[r2SCAN+D4] Hg3Bi2Sb2 (space group R3m): shear modulus of elasticity = 12 GPa, modulus of elasticity = 31 GPa